{"compound": "non-crystalline InGaZnO4 formed by cooling at 270 kelvin per picosecond", "system": "O atom (neighbours Ga at 1.89 Å (which has 4 O), Zn at 2.06 Å (4 O), In at 2.27 Å (4 O), In at 2.45 Å (5 O); 2.45 Å from the defect) at an O vacancy (charge +1; the missing O was bonded to 3 In and 1 Ga; nearest metals In at 1.5 Å, In at 2.1 Å, In at 2.4 Å, Ga at 2.8 Å and In at 3.6 Å)", "method": "HSE06 on r²SCAN geometries", "remark": "not checked against measurements; a learned potential made the glass; this form is never the stable one in HSE06", "isotropic hyperfine interaction constant of the ¹⁷O nucleus [MHz]": -59.5, "¹⁷O hyperfine coupling A_xx (smallest-magnitude principal value) [MHz]": -52.9, "intermediate-magnitude principal value of the ¹⁷O hyperfine tensor [MHz]": -53.1, "oxygen-17 principal hyperfine parameter A of largest magnitude [MHz]": -72.6}
{"compound": "amorphous InGaZnO_x (In/Ga/Zn molar ratio 5/1/6)", "system": "O atom (neighbours Zn at 2.03 Å (which has 4 O), Zn at 2.08 Å (4 O), In at 2.25 Å (5 O), In at 2.26 Å (6 O); 2.56 Å from the defect) at interstitial H (charge 0; as H on metal; nearest metals Zn at 1.7 Å, Zn at 2.0 Å, Zn at 2.5 Å, In at 2.6 Å and Zn at 3.0 Å)", "method": "r2SCAN meta-GGA", "remark": "a learned potential made the glass; the structure isn't a minimum in HSE06; this form is never the stable one in HSE06", "isotropic hyperfine interaction constant of the ¹⁷O nucleus [MHz]": -23.0, "¹⁷O hyperfine coupling A_xx (smallest-magnitude principal value) [MHz]": -9.9, "intermediate-magnitude principal value of the ¹⁷O hyperfine tensor [MHz]": -10.2, "oxygen-17 principal hyperfine parameter A of largest magnitude [MHz]": -48.8}
{"compound": "amorphous In-Ga-Zn oxide (In:Ga:Zn = 1:1:2)", "system": "O atom (neighbours Zn at 1.85 Å (which has 3 O), Ga at 1.88 Å (4 O), In at 2.27 Å (6 O); 3.18 Å from the defect) at an O vacancy (charge +1; the missing O was bonded to 1 In, 1 Ga and 2 Zn; nearest metals In at 1.6 Å, Zn at 2.3 Å, Zn at 2.5 Å, Ga at 2.7 Å and Zn at 3.5 Å)", "method": "HSE06 on r²SCAN geometries", "remark": "not checked against measurements; a learned potential made the glass; this form is never the stable one in HSE06", "isotropic hyperfine interaction constant of the ¹⁷O nucleus [MHz]": -14.4, "¹⁷O hyperfine coupling A_xx (smallest-magnitude principal value) [MHz]": -0.7, "intermediate-magnitude principal value of the ¹⁷O hyperfine tensor [MHz]": -0.8, "oxygen-17 principal hyperfine parameter A of largest magnitude [MHz]": -41.6}
{"compound": "amorphous In-Ga oxide (In:Ga = 1:1)", "system": "O atom (neighbours Ga at 1.80 Å (which has 4 O), Ga at 2.08 Å (5 O), In at 2.14 Å (4 O); 3.62 Å from the defect) at an O vacancy holding one H (charge 0; as H on metal; the missing O was bonded to 2 In and 1 Ga; nearest metals Ga at 1.8 Å, In at 2.3 Å, In at 2.6 Å, In at 3.7 Å and In at 3.7 Å)", "method": "LAK on r²SCAN geometries", "remark": "not checked against measurements; a learned potential made the glass; it may ionize in a larger cell; this form is never the stable one in HSE06", "isotropic hyperfine interaction constant of the ¹⁷O nucleus [MHz]": -97.0, "¹⁷O hyperfine coupling A_xx (smallest-magnitude principal value) [MHz]": -84.0, "intermediate-magnitude principal value of the ¹⁷O hyperfine tensor [MHz]": -84.0, "oxygen-17 principal hyperfine parameter A of largest magnitude [MHz]": -124}
{"compound": "amorphous InGaZnO_x (In/Ga/Zn molar ratio 2/1/1)", "system": "O atom (neighbours Zn at 2.00 Å (which has 4 O), Zn at 2.04 Å (4 O), In at 2.07 Å (4 O), In at 2.43 Å (5 O); 3.27 Å from the defect) at an O vacancy (charge +1; the missing O was bonded to 2 In and 2 Zn; nearest metals In at 2.1 Å, Zn at 2.2 Å, In at 2.3 Å, Zn at 2.5 Å and Zn at 3.5 Å)", "method": "r2SCAN meta-GGA", "remark": "not checked against measurements; a learned potential made the glass; it may ionize in a larger cell; this form is never the stable one in HSE06", "isotropic hyperfine interaction constant of the ¹⁷O nucleus [MHz]": -45.0, "¹⁷O hyperfine coupling A_xx (smallest-magnitude principal value) [MHz]": -33.2, "intermediate-magnitude principal value of the ¹⁷O hyperfine tensor [MHz]": -33.4, "oxygen-17 principal hyperfine parameter A of largest magnitude [MHz]": -68.5}
{"compound": "amorphous Ga-Zn oxide (Ga:Zn = 1:1)", "system": "O atom (neighbours Ga at 1.84 Å (which has 3 O), Zn at 1.92 Å (4 O), Zn at 1.95 Å (4 O); 3.33 Å from the defect) at an O vacancy holding one H (charge 0; as H on metal; the missing O was bonded to 2 Ga and 1 Zn; nearest metals Ga at 1.6 Å, Ga at 2.0 Å, Zn at 2.2 Å, Ga at 3.3 Å and Ga at 3.5 Å)", "method": "HSE06 on r²SCAN geometries", "remark": "not checked against measurements; a learned potential made the glass; it may ionize in a larger cell; this form is never the stable one in HSE06", "isotropic hyperfine interaction constant of the ¹⁷O nucleus [MHz]": -67.9, "¹⁷O hyperfine coupling A_xx (smallest-magnitude principal value) [MHz]": -57.5, "intermediate-magnitude principal value of the ¹⁷O hyperfine tensor [MHz]": -58.0, "oxygen-17 principal hyperfine parameter A of largest magnitude [MHz]": -88.2}
{"compound": "amorphous InGaZnO_x (In/Ga/Zn molar ratio 1/3/2)", "system": "O atom (neighbours Ga at 1.85 Å (which has 4 O), Zn at 2.07 Å (5 O), In at 2.09 Å (5 O); 2.71 Å from the defect) at an O vacancy (charge +1; the missing O was bonded to 2 In, 1 Ga and 1 Zn; nearest metals In at 2.1 Å, Zn at 2.2 Å, In at 2.4 Å, Ga at 3.0 Å and Zn at 3.1 Å)", "method": "r2SCAN meta-GGA", "remark": "not checked against measurements; a learned potential made the glass; this form is never the stable one in HSE06", "isotropic hyperfine interaction constant of the ¹⁷O nucleus [MHz]": -84.0, "¹⁷O hyperfine coupling A_xx (smallest-magnitude principal value) [MHz]": -76.0, "intermediate-magnitude principal value of the ¹⁷O hyperfine tensor [MHz]": -76.0, "oxygen-17 principal hyperfine parameter A of largest magnitude [MHz]": -101}
{"compound": "amorphous indium-zinc oxide (1:3 In:Zn)", "system": "O atom (neighbours Zn at 1.90 Å (which has 3 O), Zn at 1.96 Å (4 O), Zn at 1.97 Å (4 O), Zn at 2.19 Å (5 O); 3.84 Å from the defect) at an O vacancy holding one H (charge 0; as H on metal; the missing O was bonded to 2 In and 2 Zn; nearest metals Zn at 2.0 Å, In at 2.1 Å, In at 2.4 Å, Zn at 3.0 Å and Zn at 3.1 Å)", "method": "r2SCAN meta-GGA", "remark": "not checked against measurements; a learned potential made the glass; this form is never the stable one in HSE06", "isotropic hyperfine interaction constant of the ¹⁷O nucleus [MHz]": -32.2, "¹⁷O hyperfine coupling A_xx (smallest-magnitude principal value) [MHz]": -19.9, "intermediate-magnitude principal value of the ¹⁷O hyperfine tensor [MHz]": -20.2, "oxygen-17 principal hyperfine parameter A of largest magnitude [MHz]": -56.4}